Computed values

| compound | symmetry | case | method | remark | result |
|---|---|---|---|---|---|
| BaMnAsBi | I4/mmm | - | PBEsol | - | largest local magnetic moment (spin contribution) 3.487 μ_B |
| CoZnO$_2$ | P3m1 | collinear AFM, moments changing sign from one (10-10) plane to the next | PBE | - | largest local magnetic moment (spin contribution) 2.251 μ_B |
| CoMn | R-3m | shear strain of +1.2% between the [11-20] and [0001] directions | PBEsol | doubtful | largest local magnetic moment (spin contribution) 0.001 μ_B; ΔE vs. the undeformed cell 0.672 meV per atom; shearing stress 1.764 GPa |
| CuZn2As2O8 | P-1 | - | PBE+U | - | largest local magnetic moment (spin contribution) 0.693 μ_B |
| SrYFe$_4$O$_7$ | C2 | - | r²SCAN | - | largest local magnetic moment (spin contribution) 3.700 μ_B |
| Mn$_3$ZnTe$_4$ | P-43m | at the lattice parameters of ZnCd$_3$Te$_4$ | HSE06 | - | largest local magnetic moment (spin contribution) 4.546 μ_B |
| Na$_2$Fe$_2$F$_7$ | Imm2 | - | r²SCAN | - | largest local magnetic moment (spin contribution) 4.150 μ_B |
| MgCr$_3$O$_7$ | R-3 | - | PBE+U | - | largest local magnetic moment (spin contribution) 2.220 μ_B |
| Cs$_2$MnS$_2$ | Ibam | [001] axis strained uniaxially by +1.5% | PBEsol | - | largest local magnetic moment (spin contribution) 4.163 μ_B; ΔE vs. the undeformed cell 0.913 meV per atom; axial stress under uniaxial loading (tensile positive) 0.650 GPa |
| Na$_{14}$MnNiO$_9$ | P3 | - | PBE+U | - | largest local magnetic moment (spin contribution) 4.510 μ_B |
| EuBi$_2$O$_4$Br | P4/mmm | (001)-plane biaxial strain: +2.4%, cell clamped out of plane | PBE | - | largest local magnetic moment (spin contribution) 6.021 μ_B; ΔE vs. the undeformed cell 12.75 meV per atom; mean in-plane stress σ$_∥$ (positive = tensile) 4.675 GPa |
| Bi$_3$VNbO$_9$ | P2$_1$ | - | r²SCAN | - | largest local magnetic moment (spin contribution) 0.990 μ_B |
| Rb$_2$V$_2$CrO$_7$ | P-42$_1$m | - | r²SCAN | - | largest local magnetic moment (spin contribution) 3.550 μ_B |
| Mg$_3$NiP$_2$O$_9$ | C2/m | - | PBE+U | - | largest local magnetic moment (spin contribution) 1.830 μ_B |
| Sr$_4$Ni$_2$O$_7$ | Cmce | - | r²SCAN | - | largest local magnetic moment (spin contribution) 0.930 μ_B |
| MnSiN$_2$ | Pna2$_1$ | +2.4% (001) biaxial strain | r²SCAN | - | largest local magnetic moment (spin contribution) 3.823 μ_B |